Computed values

crystal, symmetry, functional, remark, alloy formation enthalpy from the P63/m parent compounds LaCl3 and LaBr3 [meV per atom]
LaBr2Cl, Pm, DFT-PBE, doubtful: it includes the strain energy of another functional's geometry, 4.536